DFT results

RaCu<sub>2</sub>SnTe<sub>4</sub> (P3<sub>1</sub>21, #152), temperature: 600, bands: hse06, carriers: electrons, doping: 19 by perturbation theory (r²SCAN) -> ε<sub>inf</sub> specified in the AMSET settings 11.2
cubic NiO by r²SCAN+U -> E<sub>f</sub> -1.23 eV atom⁻¹; vs measured: formation enthalpy = -244 kJ/mol (298 K)
LiBe2AlS4 (Pmn21) by DFT-r2SCAN -> shear modulus μ 41 GPa, elastic modulus 103 GPa
HfZrCu (Fmmm, #69) by DFT-r2SCAN (remark: the magnetic order is undecided) -> maximum on-site magnetic moment 0.07 μ_B, magnetisation μ<sub>0M</sub> 0.03 T, absolute DOS spin polarization at E<sub>F</sub> 3 %, energy gain of the FM state over the most stable alternative spin configuration 1 meV per magnetic atom